DFT results

Crystal, Space group, System, Method, Result
ClPW, "P-6m2, hexagonal", at 2 GPa, LDA, volume 16.0 Å³/atom
Al2CoRu, "Fm-3m, cubic", -, PBE, density of states within about 0.2 eV of the Fermi level 0.527 states/eV per atom; mean Fermi velocity 4.596 10⁵ m/s